Pr2Dy3Au4 (space group #193) by r²SCAN -> B0 64 GPa
Tb2Cu5Zn2 (space group Cmc21), no spin by GGA-PBE -> B0 91 GPa